* TiCu2Al on InGaAs2(001): DFT (r2SCAN) interface energy per unit area 0.76 J/m²
* BaMg2As2 (0001)/Sr2ZnN2 (001) heterojunction: r²SCAN+rVV10 with HSE06 band edges hole barrier from BaMg2As2 into Sr2ZnN2 0.35 eV, electron barrier from Sr2ZnN2 into BaMg2As2 0.30 eV
* Mo2N (101)–CuAu (101) interface: r²SCAN+rVV10 work of interfacial separation per unit area 2.23 J/m², min(W_sep, 2γ_metal) 2.23 J/m², contact angle θ 54 degrees, equilibrium interface separation d_eq 2.05 Å
* CdTe (110)/NdPO4 (001): r²SCAN+rVV10 interface separation energy 0.55 J/m², minimum interfacial distance 2.35 Å, potential step due to the interface dipole 0.18 eV
* P-421m BaTe3(100) on I4/mmm Th2N2Te(103): r²SCAN+rVV10 with HSE06 band edges hole barrier from BaTe3 into Th2N2Te -0.56 eV, electron barrier from Th2N2Te into BaTe3 -1.22 eV
* NaTaO3 (120)–Cu (111) interface: r²SCAN+rVV10 with HSE06 band edges E_c − E_F at the interface 0.20 eV
* Mo0.25W0.75S2/SnS heterobilayer: r²SCAN+rVV10 with HSE06 band edges (remark: this method failed a lab check: barrier for holes) hole barrier from SnS into Mo0.25W0.75S2 0.777 eV
* TiO2 (112) [I41/amd]/WS2 monolayer: r²SCAN+rVV10 (remark: carriers leaked into the film; it rests on a soft mode; an idealized interface; this method failed its lab check) inverse interfacial capacitance density in the static limit 14.1 m²/F, static EOT adder with relaxed ions 4.9 Å
* LaGaO3/KNbO3 on KNbO3(001): a dielectric-dependent hybrid with spin–orbit coupling (remark: this method failed a lab check: barrier for electrons) electron barrier from LaGaO3 into KNbO3 -2.402 eV
* a-SiO2 covered by Ru3Sr: DFT (r2SCAN) (remark: a learned potential made the glass) effective gate work function φ_m,eff 3.127 eV, metal work function after separation from the dielectric 2.383 eV, unrelaxed interfacial separation energy per unit area 1.957 J/m²
* I4/mcm TiSb2(112) on Pna21 MgSiN2(010): r²SCAN+rVV10 minimum interfacial distance 1.91 Å, potential step due to the interface dipole 0.78 eV
* In on AlGaAs2 (110): DFT (r2SCAN) interface energy per unit area 0.25 J/m²
* InSe monolayer/Nb2CS2 interface: r²SCAN+rVV10 unrelaxed separation energy per unit area 0.257 J/m², interfacial separation d_int 3.312 Å, contact work function 5.879 eV, change in vacuum level upon adsorption of the 2D material -0.243 eV
* BeO (11−20)–Pd (111) interface: r²SCAN+rVV10 (remark: this method failed a lab check: a work of adhesion's change between two substrates) work of interfacial separation per unit area 0.94 J/m², min(W_sep, 2γ_metal) 0.94 J/m², contact angle θ 120 degrees
* Fm-3m Ag(111) on Fd-3m Ca2Ta2O7(110): r²SCAN+rVV10 (remark: this method failed a lab check: work of separation) interface separation energy 0.48 J/m²
* Pb3Ba on amorphous ZrO2: DFT (r2SCAN) (remark: a learned potential made the glass) metal work function after separation from the dielectric 2.398 eV, unrelaxed interfacial separation energy per unit area 1.510 J/m²